DFT results

polar o-phase (Pca21) Hf₀.₅Zr₀.₅O₂ (101) film with 8 layers of metal ions and vacuum on both sides, peroxide-forming O adatoms at a coverage of 3 per 37 Å² on each side, polar axis along [001], Hf and Zr on alternating planes by r2SCAN+rVV10 (remark: not checked against measurements) => d_1,2 (cation layers numbered from the P+ surface) 1.681 Å, d_2,3 (cation layers numbered from the P+ surface) 2.066 Å, d_3,4 (cation layers numbered from the P+ surface) 1.896 Å, d_4,5 (cation layers numbered from the P+ surface) 1.801 Å, d_5,6 (cation layers numbered from the P+ surface) 1.919 Å, d_6,7 (cation layers numbered from the P+ surface) 1.829 Å
a free-standing (111) film of 5 cation layers cut from cubic (fluorite, Fm-3m) CeO2, at +2% biaxial strain, bare by r2SCAN+rVV10 (remark: not checked against measurements) => vertical distance from cation layer 1 to cation layer 2, counted from the surface and averaged over the upper and lower faces 3.042 Å, vertical distance from cation layer 2 to cation layer 3, counted from the surface and averaged over the upper and lower faces 3.067 Å
freestanding (211)-oriented antipolar Pbca HfO₂ thin film with a thickness of 5 cation layers, top and bottom surfaces each with 4 O swapped for as many NH per 89 Å², Miller indices of the 10.0 × 5.2 × 5.0 Å cell by r2SCAN+rVV10 (remark: not checked against measurements) => vertical distance from cation layer 1 to cation layer 2, counted from the surface and averaged over the upper and lower faces 2.922 Å, vertical distance from cation layer 2 to cation layer 3, counted from the surface and averaged over the upper and lower faces 2.938 Å
unsupported (001) nanosheet of 6 cation layers taken from the Pbcn polymorph of GeO₂ (isostructural with α-PbO₂), planes indexed in a 4.3 × 5.3 × 4.8 Å lattice, (2×1) surface mesh, loading of 2 HF/46 Å² on each face by r2SCAN+rVV10 (remark: not checked against measurements) => vertical distance from cation layer 1 to cation layer 2, counted from the surface and averaged over the upper and lower faces 2.391 Å, vertical distance from cation layer 2 to cation layer 3, counted from the surface and averaged over the upper and lower faces 2.393 Å, vertical distance from cation layer 3 to cation layer 4, counted from the surface and averaged over the upper and lower faces 2.385 Å